compound, symmetry, case, method, remark, result
Fe4Ni5, I4/mmm, "(100) surface, 3.8 Å film", HISS, -, density of electronic states g(E) within roughly 0.2 eV on either side of the Fermi level 0.182 states/eV per atom; spin polarization ratio near the Fermi energy 12.86 %; maximum spin magnetic moment on a single atom 3.259 μ_B
Ir2MnTe6, -, "(010) surface slab, about 8 Å thick (on the ordered crystal's own axes)", GGA-PBEsol, -, density of electronic states g(E) within roughly 0.2 eV on either side of the Fermi level 0.566 states/eV per atom; spin polarization ratio near the Fermi energy -0.25 %; maximum spin magnetic moment on a single atom 3.235 μ_B
Al2PAs, R-3m, "(11-20) surface, 5.4 Å film", HSE06, -, density of electronic states g(E) within roughly 0.2 eV on either side of the Fermi level 0.204 states/eV per atom
Ti4CuSi4, C2/m, "(010) surface, 7.2 Å film", r²SCAN, -, density of electronic states g(E) within roughly 0.2 eV on either side of the Fermi level 0.904 states/eV per atom
ordered In0.6Ga0.4Te, I4/mmm, "(110) surface, 9.1 Å film", LDA, doubtful, density of electronic states g(E) within roughly 0.2 eV on either side of the Fermi level 0.470 states/eV per atom
Nb, P63/mmc, "(10-10) surface, 14.1 Å film", GGA-PBEsol, -, density of electronic states g(E) within roughly 0.2 eV on either side of the Fermi level 1.076 states/eV per atom
YSc8, I4/mmm, -, r²SCAN, -, density of electronic states g(E) within roughly 0.2 eV on either side of the Fermi level 1.909 states/eV per atom
NiFe2Se4, C2/m, "(001) surface, 5.2 Å film", LDA, -, density of electronic states g(E) within roughly 0.2 eV on either side of the Fermi level 0.725 states/eV per atom; spin polarization ratio near the Fermi energy -0.64 %; maximum spin magnetic moment on a single atom 0.414 μ_B
SrZrPt2, P4/mmm, "(110) surface, 9.6 Å film", HSE06, -, density of electronic states g(E) within roughly 0.2 eV on either side of the Fermi level 0.487 states/eV per atom
Hf4ZrC5, I4/m, "(110) surface, 5.2 Å film", GGA-PBEsol, -, density of electronic states g(E) within roughly 0.2 eV on either side of the Fermi level 0.155 states/eV per atom
Sn4SbP2, R-3m, -, optB88-vdW, -, density of electronic states g(E) within roughly 0.2 eV on either side of the Fermi level 0.357 states/eV per atom
Ag8Cu, R-3, "(0001) surface, 20.8 Å film", LDA, -, density of electronic states g(E) within roughly 0.2 eV on either side of the Fermi level 0.284 states/eV per atom
YbIr, Pm-3m, "(110) surface, 13.9 Å film", HSE06, doubtful, density of electronic states g(E) within roughly 0.2 eV on either side of the Fermi level 1.165 states/eV per atom
CaLa2O2, I4/mmm, "(101) surface, 12.0 Å film", r²SCAN, -, density of electronic states g(E) within roughly 0.2 eV on either side of the Fermi level 0.806 states/eV per atom
Fe2Co2PtNi, P-3m1, -, HISS, -, density of electronic states g(E) within roughly 0.2 eV on either side of the Fermi level 0.214 states/eV per atom; spin polarization ratio near the Fermi energy -5.06 %; maximum spin magnetic moment on a single atom 3.424 μ_B
Ta4WMn5, P4/mmm, "(101) surface, 11.8 Å film", HSE12, -, density of electronic states g(E) within roughly 0.2 eV on either side of the Fermi level 0.252 states/eV per atom
MgNi4As2, P42/mnm, "(001) surface, 9.1 Å film", HSE06, -, density of electronic states g(E) within roughly 0.2 eV on either side of the Fermi level 0.497 states/eV per atom
LaRhPdGa2, P4/nmm, "(100) surface, 8.7 Å film", LDA, -, density of electronic states g(E) within roughly 0.2 eV on either side of the Fermi level 0.771 states/eV per atom
W3Al8, -, "(100) surface slab, about 13 Å thick ({320} on the underlying tetragonal axes)", r²SCAN, -, density of electronic states g(E) within roughly 0.2 eV on either side of the Fermi level 0.437 states/eV per atom
La5Ag3, P4/mmm, "(110) surface, 13.3 Å film", r²SCAN+D3(BJ), -, density of electronic states g(E) within roughly 0.2 eV on either side of the Fermi level 1.076 states/eV per atom
BaAg2, P6/mmm, "(11-20) surface, 14.4 Å film", LDA (VWN), -, density of electronic states g(E) within roughly 0.2 eV on either side of the Fermi level 0.355 states/eV per atom
Sc3NiZn2, Cmmm, -, optB88-vdW, -, density of electronic states g(E) within roughly 0.2 eV on either side of the Fermi level 0.723 states/eV per atom
Y2GeSb, Cmcm, "(001) surface, 6.1 Å film", r²SCAN, -, density of electronic states g(E) within roughly 0.2 eV on either side of the Fermi level 0.551 states/eV per atom
Ni5AlSe2, I4/mmm, "two-dimensional (2D) nanosheet, 2 layers", LDA, -, density of electronic states g(E) within roughly 0.2 eV on either side of the Fermi level 0.480 states/eV per atom
NbNiSi, Pnma, "(001) surface, 3.5 Å film", r²SCAN, -, density of electronic states g(E) within roughly 0.2 eV on either side of the Fermi level 0.713 states/eV per atom
La2NiGa6, Fm-3m, "(111) surface, 10.2 Å film", HSE06, -, density of electronic states g(E) within roughly 0.2 eV on either side of the Fermi level 0.432 states/eV per atom
Mg3NiIn3Ge2, P-62m, "(10-10) surface, 18.8 Å film", GGA-PBEsol, -, density of electronic states g(E) within roughly 0.2 eV on either side of the Fermi level 0.321 states/eV per atom
Mg2PtSn, P63/mmc, "(0001) surface, 16.9 Å film", HSE06, doubtful, density of electronic states g(E) within roughly 0.2 eV on either side of the Fermi level 0.260 states/eV per atom
Nb4AlGeC2, P-6m2, "(11-20) surface, 6.3 Å film", GGA-PBEsol, doubtful, density of electronic states g(E) within roughly 0.2 eV on either side of the Fermi level 0.621 states/eV per atom
LaIrSb, P-62m, "(10-10) surface, 6.5 Å film", HSE06, -, density of electronic states g(E) within roughly 0.2 eV on either side of the Fermi level 0.516 states/eV per atom
Sc3IrGa2Al3, -, "(10-10) surface slab, about 12 Å thick (on the ordered crystal's own axes), with In for the outermost Ga", LDA, -, density of electronic states g(E) within roughly 0.2 eV on either side of the Fermi level 0.775 states/eV per atom
Pd6Sn2Si, P-62m, "(10-10) surface, 12.0 Å film", r²SCAN, -, density of electronic states g(E) within roughly 0.2 eV on either side of the Fermi level 0.295 states/eV per atom